At the DFT-LDA level, a (201)-oriented surface of B20 AlPt shows an electron work function of 5.09 eV.

At the QSGW with the vertex level, K4Zr5O12 (P-3m1) shows a fundamental gap from vertex-corrected quasiparticle self-consistent GW of 6.29 eV and a minimum direct band gap from QSGW with vertex corrections of 6.29 eV.

At the r2SCAN meta-GGA level, SnLa2O (No. 129) shows a total magnetic moment per atom of 0.00 μB per atom.

According to r2SCAN+rVV10, ScB4 (No. 127) has a theoretical density of 3.13 g/cm^3, a ΔE vs. competing phases of 31 meV atom⁻¹, an atomization energy per atom of 6.42 eV/atom and a N(EF) of 0.11 per eV per atom.

According to r2SCAN meta-GGA, Ni2Sc2Si (No. 71) has a calculated band gap of 0.00 eV.

At the the study of adsorption in HSE06 (starting from r2SCAN's structures) level, a (0001)-oriented surface of MoNa3Cl6 (No. 163) shows an adsorption energy E_ads of CO calculated with the HSE06 hybrid functional of -0.14 eV.

At the r2SCAN meta-GGA level, Ni4Co2U3 (No. 2) shows a formation energy from the elements of -0.17 eV/atom.

At the r2SCAN+rVV10 level, Y2AgSe (Cmcm) shows a bulk modulus B of 79 GPa.

At the HSE06, as a correction to r2SCAN+rVV10 level, the (110) surface of CuAlTe2 (I-42d) shows a HSE06-calculated ionization energy (IE) of 5.41 eV and an E_vac − EC (HSE06) of 3.16 eV.

At the r2SCAN meta-GGA level, Mn4Fe3In2 (P-1) shows an energy cost of the most favourable interchange of two atoms of different species of 0.01 eV.

At the r2SCANh level, Mn2CaO4 (No. 57) shows a r2SCANh band gap of 3.13 eV and a r²SCANh direct–fundamental gap difference of 0.00 eV.

At the r2SCAN meta-GGA level, FeMnSi2 (No. 4) shows a formation energy from the elements of -0.29 eV/atom.

At the r2SCAN meta-GGA level, InNi4Ce (No. 216) shows a theoretical density of 9.34 g/cm^3, a ΔE vs. competing phases of -2 meV atom⁻¹, an atomization energy per atom of 4.51 eV/atom and a N(EF) of 1.10 per eV per atom.

According to r2SCAN meta-GGA, a (100)-oriented surface of half-Heusler BiPdSc has a molecular H2S adsorption energy (DFT, r2SCAN) of -0.75 eV.

At the the study of adsorption in HSE06 (starting from r2SCAN's structures) level, a (10-13)-oriented surface of Hf3Sc2N4 (No. 164) shows a HSE06 adsorption energy of O of -3.582 eV.

At the the study of adsorption in HSE06 (starting from r2SCAN+rVV10's structures) level, a (100)-oriented surface of Ga4GeSb2Se (No. 82) (slab: large) shows an adsorption energy E_ads of CO calculated with the HSE06 hybrid functional of -0.35 eV.